α-cristobalite SiO2(101) with 4.9 single silanols per nm², band of the skeletal bend at C bonded to Mo and O (mixed with the skeletal bend at Mo bonded to five C and O; the 2nd highest in wavenumber of 4 such; 3 modes per cell) at the reacting site after the step Mo(CO)6 → Mo(CO)5* + CO, 1.6 nm² cell by r2SCAN+rVV10 (remark: not checked against measurements; the product may have lower forms) => absolute IR intensity A per cell (E-field perpendicular to the surface) 0.1 km/mol
NH2/H-terminated Si(100)-(2×1) (one of each per dimer, all NH2 on the same side of the dimer row), band of the Si-H stretch of SiH bonded to three Si (one mode per cell) at the reacting site after the step N-H* + SiMe3(NMe2) → N-SiMe3* + HNMe2, cell area 1.2 nm² by GGA-PBEsol (remark: not checked against measurements; the product may have lower forms; rough, from few k-points) => in-plane IR intensity per cell (x + y) 38 km/mol